N3SiTi4 (space group P6_3/mmc, No. 194), face: (0 0 1) by DFT-r2SCAN -> (001) surface energy (lowest-energy termination) 2.42 J/m^2, work function Φ of the (001) surface (lowest-energy termination) 5.17 eV